Task: estimate the G0W0 from r2SCAN result for tetragonal LiBe2BS4 [I-4, No. 82].
Answer: theoretical minimum direct band gap (G0W0+SOC) 4.37 eV and theoretical difference between the direct and fundamental band gaps (G0W0+SOC) 0.00 eV

Q: What does r²SCAN give for tetragonal MgHgCd [I4mm, No. 107]?
A: The width of the spectral range with hyperbolic behavior is 0.00 eV, the chroma C* is 1, the L* colour parameter is 93, the redness (a*) is -1, the CIELAB yellow-blue coordinate b* is 0.00 and the plasma energy (minimum over polarisation directions) is 5.40 eV.

Task: estimate the r2SCAN+rVV10 result for tetragonal GaTh2N2 [P4/nmm, No. 129].
Answer: solar absorptivity of a planar surface 43 %, −ε′/ε″ (633 nm) 0.66, optical reflectivity at a wavelength of 633 nm 59 %, daylight transmittance at a film thickness of 10 nm 57 % and reflectance difference between polarizations at 633 nm 17 points

Q: What does r²SCAN give for YZr2 [Cmcm]?
A: The formation energy per atom is 0.07 eV per atom.

Q: What does r²SCAN give for tetragonal NaMgP [P4/nmm, No. 129]?
A: The volume is 21.3 Å^3/atom.

Q: What does r²SCAN give for monoclinic Sr4CdZnP4 [P21/m, No. 11]?
A: The volume is 26.2 Å^3/atom.

Task: estimate the isotropic Eliashberg theory in r2SCAN result for TbSc4S5 [I4/m].
Answer: superconducting critical temperature Tc from the isotropic Eliashberg equations 9.2 K

Q: What does r²SCAN give for LuFe2B2 [I4/mmm] (no spin)?
A: The formation energy per atom is -0.27 eV per atom.

Q: What does r2SCAN+rVV10 give for antiperovskite Nd3PbN (remark: 4f moments left out)?
A: The net magnetization is 0.00 Bohr magnetons per atom.

Q: What does HSE06 give for marcasite-type OsP2 [Pnnm, No. 58]?
A: The theoretical lowest direct bandgap is 1.81 eV.

Q: What does Boltzmann equation in PET-MAD, on a structure that the potential relaxed and DFT didn't give for orthorhombic CaIBr [Pnma, No. 62] (temperature: 300)?
A: The κC/(κP + κC) at room temperature (phonon BTE, ML potential) is 9 %, the fraction of the scattering of heat-carrying phonons arising from four-phonon (4ph) processes at room temperature in a Boltzmann transport calculation with a machine learning interatomic potential (MLIP) is 20 % and the mean free path above which phonons carry half of the heat at room temperature (Boltzmann transport, machine-learned potential) is 11.8 nm.

Q: What does r2SCAN+rVV10 give for tetragonal LiOH [P4/nmm, No. 129]?
A: The calculated density is 1.56 g cm⁻³, the formation energy with respect to competing phases is 7 meV atom⁻¹ and the E_coh per atom is 3.93 eV per atom.
As measured, it has a density of 1.45 g/cm³ (298 K) and a cohesive energy of 263.68 kcal/mol (single crystal, 0 K).

Q: What does r2SCAN+rVV10 give for tetragonal La2RhBi4 [P-4m2, No. 115]?
A: The net magnetization is 0.00 Bohr magnetons per atom.

Task: estimate the r²SCAN result for CaPdF4 [I41/a].
Answer: formation energy per atom -2.71 eV per atom

Task: estimate the r2SCAN, of the electrons alone result for LuCuTeSe [P3m1].
Answer: refraction index 3.185 and Δn 0.160

Q: What does r2SCAN, quasi-harmonic to first order give for monazite-type TbPO4?
A: The r2SCAN-calculated average linear thermal expansivity at room temperature is 7.6 ppm/K, the linear thermal expansivity α averaged from 300 K to 1000 K using the r2SCAN meta-GGA is 8.7 ppm/K, the r2SCAN Grüneisen parameter γ at room temperature is 1.26 and the (∂P/∂T)_V at room temperature (r2SCAN) is 3.04 MPa/K.